monoclinic HfH2SeS (C2/m, #12) by HSE06+D3(BJ) => theoretical electronic band gap 1.3 eV
SrMgTaPt2 (I-4m2) by optB86b-vdW => theoretical electronic band gap 0.0 eV
tetragonal Ba2Ag2SeTeF2 (P4mm, #99), (100) plane strained biaxially by +1.5% by WC => theoretical electronic band gap 1.0 eV
tetragonal Ge2CSi5 (I-4, #82) by HISS => theoretical electronic band gap 1.1 eV
Cs2Pd2PtSe4 (Fmmm), +0.75% biaxial strain in the (010) plane by GGA-PBEsol => theoretical electronic band gap 1.0 eV
Hg3Zn2Te5 (I-4m2), +1.2% uniaxial strain along [001] by HSE06 => theoretical electronic band gap 0.6 eV
rhombohedral SnSi4 (R-3m, #166), same cell size and shape as GeSi4 by r²SCAN => theoretical electronic band gap 0.0 eV
tetragonal CeSnO4 (P4/nmm, #129), SL with (m, n) = (2, 2) by HISS => theoretical electronic band gap 3.1 eV